formula; space group; functional; shear modulus (Hill average) [GPa]; Young's modulus (Hill average) [GPa]; highest zone-centre vibration of the computed cell [cm⁻¹]; energy of mixing from SiS2 and SiO2 in the I-42d structure [meV/atom]; Poisson's ratio (Hill average); longitudinal speed of sound in a polycrystal [km/s]
Si2SO3; C2, monoclinic; DFT (r2SCAN); 31.72; 71.53; 1079; 60.67; 0.128; 5.721